First-principles data

Ca1 Ir1 La1 (#156) by vdW-DF-C09 => formation enthalpy -0.29 eV per atom